Simulation summary

Crystal	Symmetry	Case	Method	Remark	Result
gaseous ZnH(iPr)	-	name: hydrido(isopropyl)zinc	binary-encounter-Bethe (BEB) theory on Hartree-Fock orbitals with an ωB97M-V threshold	not checked against measurements	total ionization cross section at an incident electron energy of 10 eV 0.184 Å²; total ionization cross section at an incident electron energy of 12 eV 0.551 Å²; total ionization cross section at an incident electron energy of 15 eV 1.71 Å²; total ionization cross section at an incident electron energy of 20 eV 4.24 Å²; total ionization cross section at an incident electron energy of 30 eV 7.86 Å²; total ionization cross section at an incident electron energy of 50 eV 10.9 Å²
anatase TiO2 with 1 La for Ti and 1 Cl for O in 8 formula units	-	lowest arrangement found, stress-free	r2SCAN+rVV10	this method missed its lab check; the anatase cell is partly reconstructed; these methods wrongly put other TiO2 phases below rutile	energy with the rutile phase taken as zero 93.9 meV per formula unit
clean Rh(111)	-	surface Rh atom (bonded to 12 Rh; 2.2 Å below the surface's top heavy atom; one of 16 alike)	r2SCAN on r2SCAN+rVV10 geometries	-	Q_Bader of Rh (ground state) 0.06 e; Bader charge on core-ionised Rh, counting the hole's positive charge -0.09 e
H_O in a-GaZnO (Ga:Zn = 5:1)	-	total charge 0, r(H–Ga)₁ = 1.71 Å, r(H–Ga)₂ = 1.78 Å, r(H···O) = 2.44 Å to the nearest O	r²SCAN	a learned potential made the glass	Bader net charge on hydrogen -0.39 e
substitutional As at the Co site 4.3 Å below the Co/Si-terminated CoSi(100) surface	-	-	r2SCAN+rVV10 on rescaled rev-vdW-DF2 geometries	the same calculation in rev-vdW-DF2 missed its lab check on pure metals; the slab may have a lower magnetic state; the clean slab may be magnetic	E_f(As_Co) vs. AsH3(g) − 3/2 H2(g) and FM solid Co 4.14 eV
the reaction SiH2Br* → SiH2* + Br* on Si-terminated TiSi(210) (axes b < c < a)	-	-	optB88-vdW//rev-vdW-DF2	not checked against measurements	ΔE_r (each adsorbed species calculated separately) -0.14 eV
gas-phase dissociative electron attachment e⁻ + SnMeI → SnI + CH3⁻	-	-	ωB97M-V//ωB97X-D3(BJ)	not checked against measurements	thermochemical threshold E_th(0 K) 2.25 eV
alpha-quartz SiO2	P3221	C on O's site, charge 0, spin 1, about C1 symmetry, nucleus: O with 2 Si at 1.61 Å, 3.3 Å from the atom with the most spin	HSE06	-	¹⁷O A-tensor eigenvalue of smallest magnitude -1.92 MHz; ¹⁷O HFC principal value A_ii (second largest in magnitude) -1.95 MHz; principal component of A(¹⁷O) with the largest absolute value -4.29 MHz; core-polarisation term of the isotropic ¹⁷O HFCC 0.40 MHz
HfSiO4 in non-crystalline form	-	one Ar atom, at the minimum-energy site of one simulation cell, centre 3.23 Å from the closest atom of the guest-free glass, closest contact Ar···O = 3.27 Å	r2SCAN+rVV10	not checked against measurements; a learned potential made the glass	solution energy E_sol (gas-phase reference, negative = bound) -0.35 eV; zero-point energy correction to the solution energy 0.01 eV
rutile stannic oxide	-	Fe-on-Sn substitution, charge +1, spin 3/2, about D2h symmetry	DD-PBE0 on HSE06 geometries	the ground state is unsure	net unpaired spin on all iron atoms combined 3.12 electrons; net unpaired spin on all oxygen atoms combined -0.16 electrons; net unpaired spin on all tin atoms combined 0.03 electrons
NH3(ad) → NH2(ad) + H(ad) on Cp/Mo(110) (Cp precoverage 2.3 × 10¹⁴ cm⁻²)	-	surface cell area 1.75 nm²	RPBE//rev-vdW-DF2	-	forward barrier E_a,fwd, referenced to the adsorbed reactant 0.76 eV; reverse barrier referenced to the products adsorbed separately 1.61 eV
polar orthorhombic (Pca21) HfO2 with Ce on 6.25% of the cation sites	-	(111) film at +2% biaxial strain, one quasi-random Hf30Ce2O64 cell	r2SCAN+rVV10	not checked against measurements	calculated band gap E_g (counting any defect levels) 2.30 eV